Calculated properties

| Formula | Symmetry | System | Functional | Remark | Result | lab value |
|---|---|---|---|---|---|---|
| Sb3Se2 | I4/mmm | - | rVV10 | - | near-Fermi-level density of states (DOS, window half-width ≈ 0.2 eV) 0.593 states/eV per atom | - |
| SmKSe2 | R-3m | at 0.5 GPa | hybrid DFT (HSE06) | - | near-Fermi-level density of states (DOS, window half-width ≈ 0.2 eV) 0.736 states/eV per atom; spin polarization around the Fermi energy 98.91 %; largest local magnetic moment (spin contribution) 5.392 Bohr magnetons | - |
| Cu2Ti | P4/nmm | - | OFR2 | - | near-Fermi-level density of states (DOS, window half-width ≈ 0.2 eV) 0.509 states/eV per atom | - |
| Ga2NbHf3N2 | P3m1 | - | r2SCAN+SOC | - | near-Fermi-level density of states (DOS, window half-width ≈ 0.2 eV) 0.418 states/eV per atom | - |
| epsilon-TaN | P-62m | - | DFT (r2SCAN) | - | near-Fermi-level density of states (DOS, window half-width ≈ 0.2 eV) 0.085 states/eV per atom | - |
| ZnAuPdCa | R3m | on the lattice of CaPdCuZn | vdW-DF | - | near-Fermi-level density of states (DOS, window half-width ≈ 0.2 eV) 0.343 states/eV per atom; mean magnitude of the group velocity on the Fermi surface 7.942 10⁵ m/s | - |
| TaTi2Ge6 | C222 | - | LDA (VWN) | - | near-Fermi-level density of states (DOS, window half-width ≈ 0.2 eV) 0.349 states/eV per atom | - |
| Pt2ScMgSr | I-4m2 | - | r2SCAN+rVV10 | - | near-Fermi-level density of states (DOS, window half-width ≈ 0.2 eV) 0.433 states/eV per atom | - |
| δ-WN | - | - | rMS-RPBEl | - | near-Fermi-level density of states (DOS, window half-width ≈ 0.2 eV) 0.498 states/eV per atom; mean magnitude of the group velocity on the Fermi surface 7.345 10⁵ m/s | - |
| Sn2NiZnY | I-4m2 | - | DFT (LDA) | - | near-Fermi-level density of states (DOS, window half-width ≈ 0.2 eV) 0.249 states/eV per atom | - |
| AgAu5 | P-6m2 | - | DFT (r2SCAN) | - | near-Fermi-level density of states (DOS, window half-width ≈ 0.2 eV) 0.274 states/eV per atom; Drude plasma energy ħω_p averaged over directions 8.663 eV; ħω_p,ab 9.180 eV; Drude plasma frequency for light polarized along c 7.524 eV; bulk resistivity × MFP, directional mean 8.955 10⁻¹⁶ Ω m²; ab-plane ρ × λ 7.928 10⁻¹⁶ Ω m² | - |
| RePd2 | Cmcm | - | hybrid DFT (HSE06) | - | near-Fermi-level density of states (DOS, window half-width ≈ 0.2 eV) 0.464 states/eV per atom | - |
| Sc4CdC2S | P-6m2 | on the lattice of MgSc4C2S | DFT (r2SCAN) | - | near-Fermi-level density of states (DOS, window half-width ≈ 0.2 eV) 0.486 states/eV per atom | - |
| Au3Pt2 | R-3m | +2% biaxial strain in the (0001) plane, other dimensions held | optB86b-vdW | - | near-Fermi-level density of states (DOS, window half-width ≈ 0.2 eV) 0.497 states/eV per atom | - |
| GaPdMg5 | P4/mmm | - | hybrid DFT (HSE06) | - | near-Fermi-level density of states (DOS, window half-width ≈ 0.2 eV) 0.274 states/eV per atom | - |
| Nb3Sb | Pm-3n | at 8 GPa | rSCAN | doubtful | near-Fermi-level density of states (DOS, window half-width ≈ 0.2 eV) 0.484 states/eV per atom | - |
| Mo2W | P-1 | - | HISS | - | near-Fermi-level density of states (DOS, window half-width ≈ 0.2 eV) 0.337 states/eV per atom | - |
| ZnAgSc2 | P4/mmm | - | HSEsol | - | near-Fermi-level density of states (DOS, window half-width ≈ 0.2 eV) 0.564 states/eV per atom; mean magnitude of the group velocity on the Fermi surface 4.329 10⁵ m/s | - |
| 2H-VSe2 | - | - | DFT-PBEsol | doubtful | near-Fermi-level density of states (DOS, window half-width ≈ 0.2 eV) 0.344 states/eV per atom | - |
| V2CP2 | C2/m | - | vdW-DF3-opt2 | - | near-Fermi-level density of states (DOS, window half-width ≈ 0.2 eV) 0.410 states/eV per atom | - |
| Sr2N2Cl | C2/c | -1% biaxial strain in the (001) plane | DFT-PBEsol | - | near-Fermi-level density of states (DOS, window half-width ≈ 0.2 eV) 0.448 states/eV per atom; energy relative to the unstrained structure 1.255 meV per atom; average in-plane stress (tensile positive) -0.920 GPa | - |
| AuCuPt2 | I4/mmm | - | r2SCAN+SOC | - | near-Fermi-level density of states (DOS, window half-width ≈ 0.2 eV) 0.756 states/eV per atom; mean magnitude of the group velocity on the Fermi surface 3.797 10⁵ m/s | - |
| V2W4CN | P-3m1 | - | revTPSS | - | near-Fermi-level density of states (DOS, window half-width ≈ 0.2 eV) 0.778 states/eV per atom | - |
| PdAuZn | Cm | -0.75% biaxial strain in the (001) plane | hybrid DFT (HSE06) | - | near-Fermi-level density of states (DOS, window half-width ≈ 0.2 eV) 0.189 states/eV per atom; energy relative to the unstrained structure 1.306 meV per atom; average in-plane stress (tensile positive) -1.737 GPa | - |
| CdNaRbF6 | P312 | - | DFT-PBEsol | doubtful: a missing or small moment may come from starting with too little spin, or none | near-Fermi-level density of states (DOS, window half-width ≈ 0.2 eV) 1.217 states/eV per atom | - |
| GaSc2Si2 | P4/mbm | - | HISS | - | near-Fermi-level density of states (DOS, window half-width ≈ 0.2 eV) 0.245 states/eV per atom | - |
| YCu2GeSi | I4mm | - | hybrid DFT (HSE06) | - | near-Fermi-level density of states (DOS, window half-width ≈ 0.2 eV) 0.165 states/eV per atom; VRH shear modulus G 65.36 GPa; VRH Young's modulus 163.6 GPa; elastic stiffness coefficient c11 186.8 GPa; elastic stiffness coefficient c12 57.82 GPa; elastic stiffness coefficient c13 78.33 GPa | - |
| Zr4RuAlC2 | P-6m2 | - | DFT-PBEsol | - | near-Fermi-level density of states (DOS, window half-width ≈ 0.2 eV) 0.616 states/eV per atom; VRH shear modulus G 85.48 GPa; VRH Young's modulus 216.3 GPa; elastic stiffness coefficient c11 276.0 GPa; elastic stiffness coefficient c12 76.53 GPa; elastic stiffness coefficient c13 104.2 GPa | - |
| TaSe2 | R-3m | -2.25% uniaxial strain along [11-20] | rVV10 | - | near-Fermi-level density of states (DOS, window half-width ≈ 0.2 eV) 0.563 states/eV per atom; mean magnitude of the group velocity on the Fermi surface 4.876 10⁵ m/s; energy relative to the unstrained structure 4.156 meV per atom; σ_uniaxial (tensile > 0) -2.599 GPa | - |
| IrRu | I41/amd | - | DFT-PBEsol | - | near-Fermi-level density of states (DOS, window half-width ≈ 0.2 eV) 0.916 states/eV per atom; mean magnitude of the group velocity on the Fermi surface 6.544 10⁵ m/s; Drude plasma energy ħω_p averaged over directions 9.730 eV; ħω_p,ab 9.865 eV; Drude plasma frequency for light polarized along c 9.455 eV; bulk resistivity × MFP, directional mean 4.083 10⁻¹⁶ Ω m² | - |
| RuSrO3 | Imma | - | DFT (r2SCAN) | - | near-Fermi-level density of states (DOS, window half-width ≈ 0.2 eV) 0.241 states/eV per atom; spin polarization around the Fermi energy -99.06 %; largest local magnetic moment (spin contribution) 1.252 Bohr magnetons | RuSrO3 (perovskite, Pnma): ordered moment = 1.4 μB (for Ru, neutron diffraction) |
| ZnNiSr2N | P4/mmm | - | vdW-DF3-opt2 | - | near-Fermi-level density of states (DOS, window half-width ≈ 0.2 eV) 0.702 states/eV per atom | - |